Simulation summary

formula & space group & method & remark & result \\
\hline
ordered Ga$_{0.5}$Al$_{0.5}$As$_{0.5}$Sb$_{0.5}$ & P3m1 & DFT (PBE) & doubtful & elastic constant C44 26.24 GPa; Poisson's ratio (Hill average) 0.285; Vickers hardness (empirical estimate) 4.100 GPa; longitudinal speed of sound in a polycrystal 4.455 km/s; transverse speed of sound in a polycrystal 2.442 km/s; elastic Debye temperature 271.0 K \\
CaSnO$_{2}$ & P4mm & DFT (PBEsol) & - & elastic constant C44 2.72 GPa \\
ordered Hf$_{0.5}$Zr$_{0.5}$GeO$_{4}$ & I-4 & MACE-MPA-0+D3(BJ) (machine-learned potential) & - & elastic constant C44 77.62 GPa; Poisson's ratio (Hill average) 0.312; longitudinal speed of sound in a polycrystal 6.964 km/s; transverse speed of sound in a polycrystal 3.642 km/s; elastic Debye temperature 553.0 K \\
PdNiBi$_{2}$ & P-3m1 & PET-OMat-S (machine-learned potential) & - & elastic constant C44 40.18 GPa; Poisson's ratio (Hill average) 0.340; longitudinal speed of sound in a polycrystal 3.386 km/s; transverse speed of sound in a polycrystal 1.668 km/s; elastic Debye temperature 200.7 K \\
Li$_{3}$Cl$_{2}$Br & I4/mmm & DFT (PBEsol) & - & elastic constant C44 22.39 GPa; Poisson's ratio (Hill average) 0.231; longitudinal speed of sound in a polycrystal 4.825 km/s; transverse speed of sound in a polycrystal 2.855 km/s; elastic Debye temperature 361.9 K \\
NbMoN2 & P-6m2 & PET-OMAD-S (machine-learned potential) & - & elastic constant C44 182.4 GPa \\
CsYCdN2 & P-4m2 & DFT (PBEsol) & - & elastic constant C44 2.48 GPa; Poisson's ratio (Hill average) 0.335 \\
ScGaO$_{3}$ & R3c & DFT (PBEsol) & - & elastic constant C44 74.52 GPa; Poisson's ratio (Hill average) 0.318; longitudinal speed of sound in a polycrystal 7.554 km/s; transverse speed of sound in a polycrystal 3.903 km/s; elastic Debye temperature 592.8 K \\
ScBi$_{2}$FeO$_{6}$ & R3 & DFT (PBEsol) & not the ground state & elastic constant C44 39.86 GPa; largest spin moment on one atom 3.682 μB; Poisson's ratio (Hill average) 0.327; longitudinal speed of sound in a polycrystal 4.607 km/s; transverse speed of sound in a polycrystal 2.334 km/s; elastic Debye temperature 332.0 K \\
BaSc$_{2}$B$_{2}$O$_{7}$ & R32 & DFT (PBEsol) & - & elastic constant C44 7.16 GPa; highest zone-centre vibration of the computed cell 1226 cm⁻¹; Poisson's ratio (Hill average) 0.401; longitudinal speed of sound in a polycrystal 5.816 km/s; transverse speed of sound in a polycrystal 2.370 km/s; elastic Debye temperature 307.8 K \\
Ru4CuAg3 & R-3m & PET-OMAD-S (machine-learned potential) & - & elastic constant C44 66.00 GPa; highest zone-centre vibration of the computed cell 267.1 cm⁻¹; energy of mixing from RuCu and RuAg in the R-3m structure 22.62 meV/atom; Poisson's ratio (Hill average) 0.356; longitudinal speed of sound in a polycrystal 5.086 km/s; transverse speed of sound in a polycrystal 2.404 km/s \\
2H-Si$_{0.5}$Ge$_{0.5}$ & - & PET-OMAD-S (machine-learned potential) & - & elastic constant C44 40.47 GPa; Poisson's ratio (Hill average) 0.246; longitudinal speed of sound in a polycrystal 5.952 km/s; transverse speed of sound in a polycrystal 3.456 km/s; elastic Debye temperature 412.6 K \\
YSc$_{2}$N$_{3}$ & I4/mmm & DFT (PBEsol) & doubtful & elastic constant C44 144.4 GPa; Poisson's ratio (Hill average) 0.198; longitudinal speed of sound in a polycrystal 8.781 km/s; transverse speed of sound in a polycrystal 5.386 km/s; elastic Debye temperature 766.8 K \\
AuCuSn$_{2}$ & P-3m1 & PET-MAD-S 1.6 (machine-learned potential) & - & elastic constant C44 31.01 GPa \\
ordered Ge$_{0.25}$Si$_{0.75}$ & P3m1 & MACE-MPA-0 (machine-learned potential) & - & elastic constant C44 42.38 GPa; Poisson's ratio (Hill average) 0.246; longitudinal speed of sound in a polycrystal 6.934 km/s; transverse speed of sound in a polycrystal 4.022 km/s; elastic Debye temperature 480.2 K \\
CdSnSb$_{2}$ & R3m & PET-OMat-S (machine-learned potential) & - & elastic constant C44 9.62 GPa \\